First-principles data

Within r²SCAN+rVV10, the (0001) facet of 1T-SiTe$_2$ in P$\bar{3}$m1, no. 164 is found to have a work function of 5.06 eV.

Within PBEsol, BaLaCu$_{10}$ in Pmmm, no. 47 (wavelength: 555, thickness: 200) is found to have a least plasma energy over polarisations of 3.23 eV, a ratio of the second-greatest to the greatest of the three principal plasma energies of 0.62, a reflectance at 555 nm of 49 %, a plasmonic quality −ε1/ε2 at 555 nm of 0.15, a lightness L* of 76.9 and a redness a* of 3.

Within PBEsol, Ag$_2$GaAlS$_4$ in I$\bar{4}$, no. 82 (temperature: 300) is found to have a lattice thermal conductivity in its best direction at 300 K by the Boltzmann equation in PBEsol of 1.13 W/(m K), a mean lattice thermal conductivity with one isotope of each element at 300 K by the Boltzmann equation in PBEsol of 1.05 W/(m K), a share of the heat-carrying phonons' scattering that is by four-phonon collisions at 300 K by the Boltzmann equation in PBEsol of 32.8 %, a free path beyond which half of the heat is carried at 300 K by the Boltzmann equation in PBEsol of 18.4 nm, a lattice thermal conductivity along a at 300 K by the Boltzmann equation in PBEsol of 1.13 W/(m K) and a lattice thermal conductivity along b at 300 K by the Boltzmann equation in PBEsol of 1.13 W/(m K).

Co$_3$Te$_8$ in R$\bar{3}$, no. 148 was studied in r²SCAN+rVV10, where its shear modulus equals 49 GPa and its Young's modulus equals 116 GPa.